- monoclinic CuV₂Te₄ (No. 12): r²SCAN ratio of the second-largest to the largest principal plasma energy 0.87, planar-surface α_s 56 %, visible light transmittance of a film 10 nm thick 37 %, plasmonic figure of merit −ε′/ε″ at 633 nm 0.00, optical reflectivity at a wavelength of 633 nm 40 %, ΔR between polarizations at 633 nm 6 points
- orthorhombic Hf₄PdCu (No. 65): r²SCAN ratio of the second-largest to the largest principal plasma energy 0.97, planar-surface α_s 42 %, visible light transmittance of a film 10 nm thick 19 %, plasmonic figure of merit −ε′/ε″ at 633 nm 0.00, optical reflectivity at a wavelength of 633 nm 57 %, ΔR between polarizations at 633 nm 3 points
- In4SbTe3 (I4/mmm): r²SCAN+rVV10 ratio of the second-largest to the largest principal plasma energy 1, planar-surface α_s 41 %, plasmonic figure of merit −ε′/ε″ at 300 nm 0.69
- trigonal Y₃Ti₂N₄ (No. 164): r²SCAN ratio of the second-largest to the largest principal plasma energy 1, planar-surface α_s 46 %, visible light transmittance of a film 10 nm thick 52 %, plasmonic figure of merit −ε′/ε″ at 633 nm 0.68, optical reflectivity at a wavelength of 633 nm 62 %, ΔR between polarizations at 633 nm 2 points
- tetragonal Fe₃CoAl₄ (No. 139): r²SCAN ratio of the second-largest to the largest principal plasma energy 0.83, planar-surface α_s 44 %, visible light transmittance of a film 10 nm thick 31 %, plasmonic figure of merit −ε′/ε″ at 633 nm 0.16, optical reflectivity at a wavelength of 633 nm 54 %, ΔR between polarizations at 633 nm 4 points
- Zr6C5 (C2/m): r²SCAN ratio of the second-largest to the largest principal plasma energy 0.91, planar-surface α_s 54 %, visible light transmittance of a film 10 nm thick 29 %, plasmonic figure of merit −ε′/ε″ at 633 nm 0.00, optical reflectivity at a wavelength of 633 nm 43 %, ΔR between polarizations at 633 nm 3 points
- full-Heusler Ni₂MnGe: r²SCAN ratio of the second-largest to the largest principal plasma energy 1, planar-surface α_s 44 %, visible light transmittance of a film 200 nm thick 0.00 %, plasmonic figure of merit −ε′/ε″ at 555 nm 0.00, optical reflectivity at a wavelength of 555 nm 49 %, ΔR between polarizations at 555 nm 0 points
- triclinic Hf₄ZrC₄ (No. 2): r²SCAN ratio of the second-largest to the largest principal plasma energy 0.84, planar-surface α_s 52 %, visible light transmittance of a film 10 nm thick 31 %, plasmonic figure of merit −ε′/ε″ at 633 nm 0.00, optical reflectivity at a wavelength of 633 nm 43 %, ΔR between polarizations at 633 nm 4 points
- orthorhombic Sc₃P₂Te (No. 71): r²SCAN ratio of the second-largest to the largest principal plasma energy 0.95, planar-surface α_s 62 %, visible light transmittance of a film 10 nm thick 43 %, plasmonic figure of merit −ε′/ε″ at 633 nm 0.00, optical reflectivity at a wavelength of 633 nm 33 %, ΔR between polarizations at 633 nm 3 points
- trigonal Bi₄AsTe₇ (No. 164): r²SCAN ratio of the second-largest to the largest principal plasma energy 1, planar-surface α_s 29 %, visible light transmittance of a film 10 nm thick 8 %, plasmonic figure of merit −ε′/ε″ at 633 nm 0.44, optical reflectivity at a wavelength of 633 nm 76 %, ΔR between polarizations at 633 nm 0 points
- Γ phase (Fe₄Zn₉): r²SCAN ratio of the second-largest to the largest principal plasma energy 1, planar-surface α_s 36 %, visible light transmittance of a film 10 nm thick 17 %, plasmonic figure of merit −ε′/ε″ at 633 nm 0.29, optical reflectivity at a wavelength of 633 nm 66 %, ΔR between polarizations at 633 nm 0 points
- hexagonal Mg₂IrSn (No. 194): r²SCAN ratio of the second-largest to the largest principal plasma energy 1, planar-surface α_s 49 %, visible light transmittance of a film 10 nm thick 36 %, plasmonic figure of merit −ε′/ε″ at 633 nm 0.04, optical reflectivity at a wavelength of 633 nm 52 %, ΔR between polarizations at 633 nm 16 points
- cubic ZrW₃N₄ (No. 221): r²SCAN ratio of the second-largest to the largest principal plasma energy 1, planar-surface α_s 17 %, visible light transmittance of a film 10 nm thick 29 %, plasmonic figure of merit −ε′/ε″ at 633 nm 2.18, optical reflectivity at a wavelength of 633 nm 84 %, ΔR between polarizations at 633 nm 0 points
- ThCo2Ga3 (P6/mmm): r²SCAN ratio of the second-largest to the largest principal plasma energy 0.93, planar-surface α_s 41 %, visible light transmittance of a film 200 nm thick 0.00 %, plasmonic figure of merit −ε′/ε″ at 555 nm 0.01, optical reflectivity at a wavelength of 555 nm 51 %, ΔR between polarizations at 555 nm 7 points
- HoNiSn (Pnma): r²SCAN ratio of the second-largest to the largest principal plasma energy 0.76, planar-surface α_s 50 %, visible light transmittance of a film 10 nm thick 33 %, plasmonic figure of merit −ε′/ε″ at 250 nm 0.044, optical reflectivity at a wavelength of 250 nm 42 %, ΔR between polarizations at 250 nm 3 points
- rhombohedral Hf₃N (No. 167): r²SCAN ratio of the second-largest to the largest principal plasma energy 0.68, planar-surface α_s 49 %, visible light transmittance of a film 200 nm thick 0.00 %, plasmonic figure of merit −ε′/ε″ at 555 nm 0.00, optical reflectivity at a wavelength of 555 nm 47 %, ΔR between polarizations at 555 nm 3 points
- BiSc6Se5 (C2/m): r²SCAN ratio of the second-largest to the largest principal plasma energy 0.98, planar-surface α_s 51 %, visible light transmittance of a film 200 nm thick 0.00 %, plasmonic figure of merit −ε′/ε″ at 555 nm 0.00, optical reflectivity at a wavelength of 555 nm 24 %, ΔR between polarizations at 555 nm 2 points
- hexagonal ditungsten nitride (No. 194): r²SCAN ratio of the second-largest to the largest principal plasma energy 0.94, planar-surface α_s 48 %, visible light transmittance of a film 10 nm thick 27 %, plasmonic figure of merit −ε′/ε″ at 633 nm 0.00, optical reflectivity at a wavelength of 633 nm 49 %, ΔR between polarizations at 633 nm 17 points
- C15 HfMo₂: r²SCAN ratio of the second-largest to the largest principal plasma energy 1, planar-surface α_s 36 %, visible light transmittance of a film 200 nm thick 0.00 %, plasmonic figure of merit −ε′/ε″ at 555 nm 0.08, optical reflectivity at a wavelength of 555 nm 64 %, ΔR between polarizations at 555 nm 0 points
- Ni2TaAl (Fm-3m): r²SCAN ratio of the second-largest to the largest principal plasma energy 1, planar-surface α_s 50 %, visible light transmittance of a film 10 nm thick 26 %, plasmonic figure of merit −ε′/ε″ at 633 nm 0.00, optical reflectivity at a wavelength of 633 nm 40 %, ΔR between polarizations at 633 nm 0 points
- Heusler Rh2MnGe (Fm-3m): r²SCAN ratio of the second-largest to the largest principal plasma energy 1, planar-surface α_s 50 %, visible light transmittance of a film 10 nm thick 28 %, plasmonic figure of merit −ε′/ε″ at 633 nm 0.00, optical reflectivity at a wavelength of 633 nm 46 %, ΔR between polarizations at 633 nm 0 points
- monoclinic SrZn₂Sn₂ (No. 11): r²SCAN ratio of the second-largest to the largest principal plasma energy 0.97, planar-surface α_s 42 %, visible light transmittance of a film 10 nm thick 16 %, plasmonic figure of merit −ε′/ε″ at 800 nm 0.00, optical reflectivity at a wavelength of 800 nm 50 %, ΔR between polarizations at 800 nm 11 points
- trigonal Fe₅Sn (No. 164): r²SCAN+rVV10 ratio of the second-largest to the largest principal plasma energy 1, planar-surface α_s 39 %, visible light transmittance of a film 10 nm thick 29 %, plasmonic figure of merit −ε′/ε″ at 633 nm 0.27, optical reflectivity at a wavelength of 633 nm 56 %, ΔR between polarizations at 633 nm 2 points
- orthorhombic dicobalt silicide: r²SCAN ratio of the second-largest to the largest principal plasma energy 0.76, planar-surface α_s 42 %, visible light transmittance of a film 10 nm thick 22.9 %, plasmonic figure of merit −ε′/ε″ at 555 nm 0.13, optical reflectivity at a wavelength of 555 nm 56 %, ΔR between polarizations at 555 nm 4 points
- hexagonal Hf₃C₂As (No. 194): r²SCAN ratio of the second-largest to the largest principal plasma energy 1, planar-surface α_s 49 %, visible light transmittance of a film 10 nm thick 21 %, plasmonic figure of merit −ε′/ε″ at 633 nm 0.00, optical reflectivity at a wavelength of 633 nm 49 %, ΔR between polarizations at 633 nm 10 points
- Ta₂AlC MAX phase: r²SCAN ratio of the second-largest to the largest principal plasma energy 1, planar-surface α_s 47 %, visible light transmittance of a film 200 nm thick 0.00 %, plasmonic figure of merit −ε′/ε″ at 555 nm 0.00, optical reflectivity at a wavelength of 555 nm 45 %, ΔR between polarizations at 555 nm 2 points
- CaCu5-type YFe₅ (No. 191): r²SCAN ratio of the second-largest to the largest principal plasma energy 0.96, planar-surface α_s 41 %, visible light transmittance of a film 200 nm thick 0.00 %, plasmonic figure of merit −ε′/ε″ at 555 nm 0.08, optical reflectivity at a wavelength of 555 nm 53 %, ΔR between polarizations at 555 nm 0 points
- tetragonal AgCuHgGeSe₄ (No. 82): r²SCAN+rVV10 (remark: only rough, in a semimetal) ratio of the second-largest to the largest principal plasma energy 1
- orthorhombic Zr₅Cu₆ (No. 65): r²SCAN ratio of the second-largest to the largest principal plasma energy 0.94, planar-surface α_s 37 %, visible light transmittance of a film 10 nm thick 29.5 %, plasmonic figure of merit −ε′/ε″ at 555 nm 0.41, optical reflectivity at a wavelength of 555 nm 57 %, ΔR between polarizations at 555 nm 11 points
- cubic InTa₃N₄ (No. 221): r²SCAN ratio of the second-largest to the largest principal plasma energy 1, planar-surface α_s 14 %, visible light transmittance of a film 10 nm thick 48 %, plasmonic figure of merit −ε′/ε″ at 633 nm 4.43, optical reflectivity at a wavelength of 633 nm 91 %, ΔR between polarizations at 633 nm 0 points
- hexagonal GaTi₄N₃ (No. 194): r²SCAN ratio of the second-largest to the largest principal plasma energy 0.97, planar-surface α_s 38 %, visible light transmittance of a film 10 nm thick 24 %, plasmonic figure of merit −ε′/ε″ at 633 nm 0.376, optical reflectivity at a wavelength of 633 nm 67 %, ΔR between polarizations at 633 nm 6 points
- orthorhombic ordered ScIn₁.₅Al₀.₅ (No. 65): r²SCAN ratio of the second-largest to the largest principal plasma energy 0.81, planar-surface α_s 39 %, visible light transmittance of a film 200 nm thick 0.00 %, plasmonic figure of merit −ε′/ε″ at 555 nm 0.15, optical reflectivity at a wavelength of 555 nm 58 %, ΔR between polarizations at 555 nm 9 points